1. Mg6PtAg2 (P-3m1), (10-10) face, t_film = 12.2 Å: r2SCAN work function Φ 3.76 eV
2. Y2NiSi2 (C2/m), (010) surface, 8.3 Å film: r2SCAN work function Φ 3.64 eV
3. Zr3FeCu (C2/m), (100) face, t_film = 3.9 Å: PBEsol work function Φ 3.05 eV
4. Y3Si (Pnma), (010) surface, 4.5 Å film: r2SCAN+SOC work function Φ 2.88 eV